Computed values

the RuPS(100) surface in P21/c, #14 was studied in r2SCAN+rVV10, where its surface energy equals 1.14 J/m².

Within DFT (r2SCAN), the (10-14) surface of SnBi4As3 in R3m is found to have a surface energy of 0.22 J/m².

the Mg2Ti3O8(110) surface in P4332, #212 was studied in DFT (r2SCAN), where its surface energy equals 0.94 J/m².

Within r2SCAN+rVV10, the TlVCl6(111) surface in C2/c, #15 is found to have a surface energy of 0.18 J/m².

Within DFT (r2SCAN), the Pb3As4O9(11-20) surface in R3m, #160 is found to have a surface energy of 0.46 J/m².

Within DFT (r2SCAN), the Rb2Pt(211) surface in Fm-3m, #225 is found to have a surface energy of 0.29 J/m².

Within r2SCAN+rVV10, the (100) surface of LiCa7Lu2BiS4F16 in I4mm is found to have a surface energy of 0.82 J/m².

the Ti2NbN4(201) surface in Cmmm, #65 was studied in DFT (PBEsol), where its surface energy equals 1.07 J/m².

the WNiB2(111) surface in Pmma, #51 (spin-restricted) was studied in DFT (r2SCAN), where its surface energy equals 2.36 J/m².

the HfPd2Ag3(113) surface in P4/mmm, #123 was studied in DFT (PBEsol), where its surface energy equals 1.35 J/m².

the Cu2CdSiS4(10-2) surface in Pc, #7 was studied in DFT (r2SCAN), where its surface energy equals 0.51 J/m².

Within DFT (r2SCAN), the (01-12) surface of lead zirconate (PbZrO3) in R3m, #160 is found to have a surface energy of 1.11 J/m².

Within DFT (PBEsol), the FePd2Be15(0001) surface in P3m1, #156 is found to have a surface energy of 2.13 J/m².

the Mg2BeB3CN(0001) surface in P3m1, #156 was studied in DFT (r2SCAN), where its surface energy equals 0.86 J/m².

the Na3Ca4(N3)3F8(11-1) surface in C2/m, #12 was studied in DFT (r2SCAN), where its surface energy equals 0.39 J/m².

the BiIn3Te2(01-13) surface in P-3m1, #164 was studied in r2SCAN+rVV10, where its surface energy equals 0.48 J/m².